Simulation summary

unpassivated silicon (100) in the p(2×2) tilted-dimer structure, surface Si atom (bonded to 3 Si, and to Ti of the adsorbate; 0.1 Å below the adsorbate-free surface's top heavy atom; one of 2 alike) beside reacted TiBr4 (split into Br3Ti (on Si) and Br (on Si)), areal coverage of 0.85 per square nanometer
functional: r²SCAN on r²SCAN+rVV10 geometries
remark: other products may be lower
initial-state Bader charge of Si (no core hole): -0.12 e
atoms-in-molecules (AIM) charge on Si with the core vacancy present and its charge counted: -1.21 e
range of initial-state Si 2p3/2 core-level shifts among like atoms (max − min): 0.16 eV

clean (001) surface of GaAs in the c(4×4)β structure, reaction SiH4(g) → SiH3* + H* (dissociative adsorption) at the two atoms of one dimer (bare As and bare As), dimer located midway along its block, lateral cell area 1.28 nm²
functional: RPBE//r²SCAN+rVV10
remark: r2SCAN+rVV10 missed its lab check on barriers; other bonds change too
E_a,rev: 0.59 eV

C on B's site beside P on N's site in free-standing monolayer h-BN
functional: HSE
remark: depends on the cell's size; not checked against measurements
formation energy when neutral (from graphite, black P, α-B and N2 gas): 7.42 eV

the aqueous reaction H2O2 + Ta(O)(OH)2(NHTa(O)(OH)2) → Ta(O)(OH)2(NH2) + Ta(O)(OH)2(OOH), undissociated molecules at 1 mol/L in pure water, no explicit solvent
functional: LC-ωPBE-D3(BJ)/SMD//B3LYP-D4
remark: checked against only a few measurements
Gibbs free energy of reaction at 25 °C: -25.2 kJ/mol